{"compound": "tetragonal Au8Pt(001)", "space_group": "I4/mmm", "system": "6.1 Å film", "method": "r2SCAN", "remark": "doubtful", "density of states within about 0.2 eV of the Fermi energy [states/eV per atom]": 0.292}
{"compound": "Y2ScGa6", "space_group": "P6/mmm", "system": "(10-10) surface, 6.3 Å film", "method": "PBEsol", "density of states within about 0.2 eV of the Fermi energy [states/eV per atom]": 0.767}
{"compound": "CoNiCu4", "space_group": "Cm", "method": "LDA", "density of states within about 0.2 eV of the Fermi energy [states/eV per atom]": 0.845, "degree of spin polarisation around EF [%]": -51.53, "highest spin magnetic moment among all atomic sites [μ_B]": 1.386}
{"compound": "trigonal Co3RhRu2(11-20)", "space_group": "P3m1", "system": "5.2 Å film", "method": "PBEsol", "density of states within about 0.2 eV of the Fermi energy [states/eV per atom]": 1.311, "degree of spin polarisation around EF [%]": -33.60, "highest spin magnetic moment among all atomic sites [μ_B]": 1.914}
{"compound": "Hf2GaN", "space_group": "R-3m", "method": "r2SCAN+SOC", "density of states within about 0.2 eV of the Fermi energy [states/eV per atom]": 0.347, "mean magnitude of the group velocity on the Fermi surface [10⁵ m/s]": 5.246}
{"compound": "monoclinic TaZr2Se6", "space_group": "C2/m", "method": "LDA", "density of states within about 0.2 eV of the Fermi energy [states/eV per atom]": 0.349}
{"compound": "orthorhombic AgPSe(100)", "space_group": "Pnma", "system": "6.1 Å film", "method": "r2SCAN", "density of states within about 0.2 eV of the Fermi energy [states/eV per atom]": 0.166}
{"compound": "hexagonal RuY3Ba(10-10)", "space_group": "P63/mmc", "system": "20.2 Å film", "method": "r2SCAN", "density of states within about 0.2 eV of the Fermi energy [states/eV per atom]": 1.114}
{"compound": "tetragonal Zn4PdHf(110)", "space_group": "P4/mmm", "system": "10.6 Å film", "method": "r2SCAN", "density of states within about 0.2 eV of the Fermi energy [states/eV per atom]": 0.495}
{"compound": "tetragonal PtRh2Ir(110)", "space_group": "P4/mmm", "system": "5.7 Å film", "method": "r2SCAN", "density of states within about 0.2 eV of the Fermi energy [states/eV per atom]": 1.380}
{"compound": "CoNiSi2", "space_group": "Pmc21", "system": "(010) surface, 17.3 Å film", "method": "PBEsol", "density of states within about 0.2 eV of the Fermi energy [states/eV per atom]": 0.426}
{"compound": "tetragonal Al2MnCr(110)", "space_group": "P4mm", "system": "10.2 Å film", "method": "vdW-DF2", "density of states within about 0.2 eV of the Fermi energy [states/eV per atom]": 0.688}
{"compound": "Ta4GaGeC2", "space_group": "P-6m2", "system": "(11-20) surface, 4.7 Å film", "method": "r2SCAN", "remark": "doubtful", "density of states within about 0.2 eV of the Fermi energy [states/eV per atom]": 0.332}
{"compound": "tetragonal TiScSi(001)", "space_group": "P4/nmm", "system": "7.2 Å film", "method": "HSE06", "density of states within about 0.2 eV of the Fermi energy [states/eV per atom]": 0.368}
{"compound": "HfNi8", "space_group": "I4/mmm", "system": "(110) surface, 10.7 Å film", "method": "r2SCAN", "density of states within about 0.2 eV of the Fermi energy [states/eV per atom]": 1.048, "degree of spin polarisation around EF [%]": -71.33, "highest spin magnetic moment among all atomic sites [μ_B]": 0.515}
{"compound": "tetragonal Ag2Mg4Sr(001)", "space_group": "P42/mnm", "system": "4.6 Å film", "method": "r2SCAN", "remark": "doubtful", "density of states within about 0.2 eV of the Fermi energy [states/eV per atom]": 0.500}
{"compound": "AgIn4", "space_group": "I4/m", "system": "(100) surface, 3.4 Å film", "method": "HISS", "remark": "doubtful", "density of states within about 0.2 eV of the Fermi energy [states/eV per atom]": 0.591}
{"compound": "tetragonal Zn3AuIr2(110)", "space_group": "P4/mmm", "system": "8.7 Å film", "method": "WC", "density of states within about 0.2 eV of the Fermi energy [states/eV per atom]": 0.532}
{"compound": "Heusler InAu2Gd", "method": "HSE06", "density of states within about 0.2 eV of the Fermi energy [states/eV per atom]": 0.332, "degree of spin polarisation around EF [%]": -21.63, "highest spin magnetic moment among all atomic sites [μ_B]": 7.110}
{"compound": "hexagonal Al3Cu3Ni2", "space_group": "P-62m", "method": "HSE06", "density of states within about 0.2 eV of the Fermi energy [states/eV per atom]": 0.224}
{"compound": "trigonal BiLa3S2", "space_group": "P-3m1", "method": "r2SCAN+SOC", "density of states within about 0.2 eV of the Fermi energy [states/eV per atom]": 0.477}
{"compound": "tetragonal Ru5WSc4(110)", "space_group": "P4/mmm", "system": "8.9 Å film", "method": "HISS", "density of states within about 0.2 eV of the Fermi energy [states/eV per atom]": 0.437}
{"compound": "tetragonal Ag8As(100)", "space_group": "I4/mmm", "system": "4.3 Å film", "method": "r2SCAN+SOC", "remark": "doubtful", "density of states within about 0.2 eV of the Fermi energy [states/eV per atom]": 0.405}
{"compound": "NpSb", "space_group": "Fm-3m", "system": "(001) surface, 15.3 Å film", "method": "r2SCAN", "density of states within about 0.2 eV of the Fermi energy [states/eV per atom]": 1.045, "degree of spin polarisation around EF [%]": 96.71, "highest spin magnetic moment among all atomic sites [μ_B]": 3.815}